At the r²SCAN level, an O vacancy with added H and F near the interface of amorphous Al2O3 on β-Ga2O3(-201) (1.1 Å into the amorphous Al2O3 from interface 1) (remark: one site in one model; a lower structure may be missing; its depth differs with its charge; not checked against measurements) shows a passivation reaction energy (negative if exothermic) exchanging atoms with H2 molecules and F2 molecules (Fermi level at mid-gap of β-Ga2O3) of -6.35 eV and a passivation reaction energy (negative if exothermic) from HF (Fermi level at mid-gap of β-Ga2O3) of -3.53 eV.